DFT results

At the DFT (PBEsol) level, MgIr3 (Imm2) (at 3 GPa) shows an electronic density of states near the Fermi level (within about 0.2 eV) of 0.460 states/eV per atom and a ⟨vF⟩ of 5.607 10⁵ m/s. At the PET-OMat-S (machine-learned potential) level, BaSrGe (F-43m) (remark: without LO-TO splitting) shows a highest Γ-point phonon frequency of 106 cm-1. At the SevenNet-0 (machine-learned potential) level, SrAu3Zn2 (P6/mmm) shows an atomic volume of 20.7 Å³/atom. At the DFT (PBEsol) level, rhombohedral Pt-Au compound PtAu (R-3m) (remark: without LO-TO splitting) shows a highest Γ-point phonon frequency of 177 cm-1.